Calculated properties

With r²SCAN, we obtain for Na3Cl2Br (110) (No. 139) (11.4 Å film) an E_vac − E_CBM of 1.3 eV.